DFT results

| Formula | System | Method | Remark | Result |
|---|---|---|---|---|
| gaseous SrBr⁺ | singlet, cation of: strontium monobromide | ωB97X-D3(BJ) | - | zero-point energy 0.018 eV; harmonic vibrational frequency 290 1/cm |
| gaseous NiCl2(NMe3)⁺ | quartet, in loosely held pieces, cation of: dichloro(trimethylamine)nickel | ωB97X-D3(BJ) | - | zero-point energy 3.330 eV |
| gaseous AlCl2(OiPr) | name: dichloro(isopropoxo)aluminium | ωB97X-D3(BJ) | - | zero-point energy 2.798 eV |
| gaseous SiF2BrI⁻ | doublet, anion of: bromodifluoroiodosilane | ωB97X-D3(BJ) | - | zero-point energy 0.190 eV; lowest normal-mode frequency (harmonic) 78 1/cm; highest normal-mode frequency (harmonic) 844 1/cm |
| gaseous Mg(OH)(OEt)⁺ | doublet, cation of: ethoxo(hydroxo)magnesium | ωB97X-D3(BJ) | - | zero-point energy 2.137 eV |
| gaseous RuClBr | name: bromochlororuthenium | ωB97X-D3(BJ) | - | zero-point energy 0.049 eV |
| gaseous SiHMe⁻ | doublet, anion of: hydrido(methyl)silicon | ωB97X-D3(BJ) | - | zero-point energy 1.126 eV; lowest normal-mode frequency (harmonic) 222 1/cm; highest normal-mode frequency (harmonic) 3081 1/cm |
| gaseous SOCl⁺ | singlet, cation of: chlorooxosulfur | ωB97X-D3(BJ) | - | zero-point energy 0.151 eV |
| gaseous TiCl4(NCMe)⁻ | doublet, in loosely held pieces, anion of: (acetonitrile)tetrachlorotitanium | ωB97X-D3(BJ) | - | zero-point energy 1.391 eV |
| gaseous CH2FCF3⁻ | doublet, much stretched, anion of: 1,1,1,2-tetrafluoroethane | ωB97X-D3(BJ) | the ion is at best metastable | zero-point energy 1.054 eV; lowest normal-mode frequency (harmonic) 62 1/cm; highest normal-mode frequency (harmonic) 3354 1/cm |
| gaseous AlCl(OSiMe3)⁻ | singlet, anion of: chloro(trimethylsiloxo)aluminium | ωB97X-D3(BJ) | - | zero-point energy 3.174 eV |
| gaseous MoCl2Br3⁻ | triplet, anion of: tribromodichloromolybdenum | ωB97X-D3(BJ) | - | zero-point energy 0.142 eV; lowest normal-mode frequency (harmonic) 54 1/cm; highest normal-mode frequency (harmonic) 424 1/cm |
| gaseous SiFBr2I⁺ | doublet, cation of: dibromofluoroiodosilane | ωB97X-D3(BJ) | - | zero-point energy 0.184 eV; lowest normal-mode frequency (harmonic) 78 1/cm; highest normal-mode frequency (harmonic) 994 1/cm |
| gaseous P(OMe) | name: methoxophosphorus | ωB97X-D3(BJ) | - | zero-point energy 1.147 eV; lowest normal-mode frequency (harmonic) 111 1/cm; highest normal-mode frequency (harmonic) 3165 1/cm |
| gaseous InOCl⁺ | doublet, cation of: chlorooxoindium | ωB97X-D3(BJ) | - | zero-point energy 0.086 eV |
| gaseous WClBr4 | name: tetrabromochlorotungsten | ωB97X-D3(BJ) | - | zero-point energy 0.137 eV; lowest normal-mode frequency (harmonic) 26 1/cm; highest normal-mode frequency (harmonic) 436 1/cm |
| gaseous Fe(NO)⁺ | triplet, cation of: nitrosyliron | ωB97X-D3(BJ) | - | zero-point energy 0.183 eV |
| gaseous GaMe2Et⁻ | doublet, anion of: ethyldimethylgallium | ωB97X-D3(BJ) | the ion is at best metastable | zero-point energy 3.646 eV |
| gaseous CF3COOH | name: trifluoroacetic acid | ωB97X-D3(BJ) | - | zero-point energy 1.074 eV; lowest normal-mode frequency (harmonic) 26 1/cm; highest normal-mode frequency (harmonic) 3791 1/cm |
| gaseous CF3SH⁺ | doublet, cation of: trifluoromethanethiol | ωB97X-D3(BJ) | - | zero-point energy 0.627 eV; lowest normal-mode frequency (harmonic) 164 1/cm; highest normal-mode frequency (harmonic) 2650 1/cm |
| gaseous InClI2 | name: chlorodiiodoindium | ωB97X-D3(BJ) | - | zero-point energy 0.066 eV |
| gaseous WF2⁺ | quartet, cation of: tungsten difluoride | ωB97X-D3(BJ) | - | zero-point energy 0.106 eV |
| gaseous IrCl2⁺ | quintet, cation of: iridium dichloride | ωB97X-D3(BJ) | - | zero-point energy 0.062 eV |
| gaseous MoCp2(NH2)2 | name: diamidobis(cyclopentadienyl)molybdenum | ωB97X-D3(BJ) | - | zero-point energy 6.121 eV |